| Compound | Theory | Remark | Thermochemical threshold E_th(0 K) [eV] |
|---|---|---|---|
| gas-phase dissociative electron attachment e⁻ + WO2(NEt2)2 → WO(NEt2)2⁻ + O | PBE0-D3(BJ)//ωB97X-D3(BJ) | not checked against measurements | 6.87 |